First-principles data

SmTiO<sub>3</sub>Cl [C2/m], conduction-band electrons
functional: DFT-HSE06
remark: The electrons are so heavy that they may hop rather than move in bands, which the calculation assumes
absolute Seebeck coefficient S(T = 900 K) at doping level N = 1e+18 cm⁻³: -806 uV/K
absolute Seebeck coefficient S(T = 900 K) at doping level N = 1e+19 cm⁻³: -608 uV/K
absolute Seebeck coefficient S(T = 900 K) at doping level N = 1e+20 cm⁻³: -410 uV/K
absolute Seebeck coefficient S(T = 900 K) at doping level N = 1e+21 cm⁻³: -208 uV/K